| crystal | space group | case | theory | remark | result |
|---|---|---|---|---|---|
| amorphous HfO2 with 6.7 OH per nm² | - | C atom (in C5HF6O2; bonded to H and 2 C) of reacted hexafluoroacetylacetone (enol) (split into C5HF6O2 (on Hf) and H (on O)), coverage 0.84 per nm² | r2SCAN ΔSCF on r2SCAN+rVV10 geometries | its lab check passed, but had no case like this; one small patch, and a learned potential made the glass; other products may be lower | binding energy E_b of the carbon 1s level with respect to the vacuum level of the surface without adsorbates (calibrated to one measured line) 289.36 eV |
| the gas-phase dissociative electron attachment e⁻ + Y(MeCp)2 → Y(MeCp) + MeCp⁻ | - | - | ωB97M-V//ωB97X-D3(BJ) | not checked against measurements; a ground state's spin is unsure | 0 K thermochemical limit for the reaction 2.43 eV |
| GeCl₄ + Si₂H₆ → GeHCl₃ + SiH₃SiH₂Cl (gas-phase ligand exchange) | - | - | transition-state theory with Eckart tunneling on PBE0-D3(BJ)//ωB97X-D3(BJ) | not checked against measurements | log₁₀ of the rate coefficient in cm³ molecule⁻¹ s⁻¹ at 100 °C in the high-pressure limit -35.6; log₁₀ of the rate coefficient in cm³ molecule⁻¹ s⁻¹ at 200 °C in the high-pressure limit -30.9; log₁₀ of the rate coefficient in cm³ molecule⁻¹ s⁻¹ at 300 °C in the high-pressure limit -27.9; log₁₀ of the rate coefficient in cm³ molecule⁻¹ s⁻¹ at 400 °C in the high-pressure limit -25.7 |
| an isolated pair of neutral Zr and Ru atoms | - | lowest electronic state found, relative to the separate atoms | scalar-relativistic r2SCAN | not checked against measurements; r2SCAN's free Zr atom has a configuration that isn't the lowest in CCSD(T) | interatomic potential energy U(r) at r = 1 Å 178.0 eV; interatomic potential energy U(r) at r = 1.1 Å 104.5 eV; interatomic potential energy U(r) at r = 1.2 Å 60.34 eV; interatomic potential energy U(r) at r = 1.3 Å 33.34 eV; interatomic potential energy U(r) at r = 1.4 Å 16.70 eV; interatomic potential energy U(r) at r = 1.5 Å 6.558 eV |
| gaseous GeH(OMe)2⁻ | - | singlet, anion of: hydridodimethoxogermanium | ωB97X-D3(BJ) | - | net Hirshfeld charge on the Ge atom -0.03 e; partial charge (Hirshfeld) of the lone H on central Ge -0.16 e; min. Hirshfeld charge, single OCH3 ligand -0.41 e; maximum Hirshfeld charge among the OMe ligands -0.40 e |
| gas-phase dissociative electron attachment e⁻ + n-C5H12 → CH3CH2CH2CH2CH2⁻ + H | - | parent molecule: pentane | ωB97M-V//ωB97X-D3(BJ) | not checked against measurements | 0 K thermochemical limit for the reaction 4.31 eV |
| a-InGaZnO (In:Ga:Zn = 1:2:1) | - | defect-free | LAK ΔSCF on r2SCAN geometries | such values missed their lab check; a learned potential made the glass | change in the mean binding-energy difference O 1s less In 3d (relative to crystalline In2O3, highest of 4 quenched samples) 0.21 eV; 1σ variation of the shift in mean ΔBE(O 1s − In 3d) across 4 quenched models 0.07 eV; change in the mean binding-energy difference O 1s less Zn 2p (relative to crystalline ZnO, mean over 4 quenched samples) -0.22 eV; change in the mean binding-energy difference O 1s less Zn 2p (relative to crystalline ZnO, lowest of 4 quenched samples) -0.37 eV; change in the mean binding-energy difference O 1s less Zn 2p (relative to crystalline ZnO, highest of 4 quenched samples) -0.14 eV; 1σ variation of the shift in mean ΔBE(O 1s − Zn 2p) across 4 quenched models 0.1 eV |
| bare W(110) versus amorphous Si3N4 with 4.3 NH2 and 4.3 NH per nm² | - | initial uptake of WOCl4 with no inhibitor, precursor at 10 Pa | transition-state theory on r2SCAN+rVV10 (no better than guessing on published processes) | this method missed its lab check on sticking probabilities; first steps on ideal surfaces, not a film's selectivity; one patch of a glass that a learned potential made; the slab has a lower form; this approach missed its lab check on selectivity; uptake on W(110) may be too high | log10 of the ratio of the uptake rate on W(110) to that on Si₃N₄ at 250 °C 0.0; log10 of the ratio of the uptake rate on W(110) to that on Si₃N₄ at 400 °C 0.0; log10 of the ratio of the uptake rate on W(110) to that on Si₃N₄ at 550 °C 0.1 |
| rutile GeO₂ | - | substitutional Y on the Ge site, charge -1 | DFT-PBEsol | rough, as an atom is too loosely held to be harmonic | on-site force constant of Y along the softest direction 13.1 eV/Å²; intermediate principal on-site spring constant k_mid of yttrium 24.3 eV/Å²; largest eigenvalue of the on-site force-constant matrix of Y 31.5 eV/Å² |
| Br₂/C54-TiSi₂(001) adsorption system with a bare substrate | - | coverage 0.64 per nm², reacted: split into 2 × Br (on Ti), 1 Br-Br bond opened | optB88-vdW | the thin slab distorts; the surface is metastable, as it has a lower form | shortest interfacial Br-Ti bond, adsorbate Br to substrate Ti 2.43 Å |
| amorphous SiO2 with 4.1 OH per nm², carrying the product of O-H* + Ru(EtCp)(dmpd) → O-Ru(EtCp)* + Hdmpd | - | reaction Ru(EtCp)* + H2 → RuH(EtCp)* + H* (with that H on an atom that held the fragment), 1.45 nm² cell | HSE06-D3(BJ)//r2SCAN+rVV10 | not checked against measurements; one patch of a glass that a learned potential made; the precursor's own reaction is doubtful; the product is barely a minimum; the reference surface isn't in its lowest form; the reference surface relaxed to a lower form; the slab has a lower form | ΔE_rxn (separated reactants → adsorbed products) 0.38 eV |
| Zn2SnO4 | P4122 | Ca on Sn's site | DFT-r2SCAN | this charge state isn't settled | Bader charge on Ca for defect charge state q = +1 1.54 e |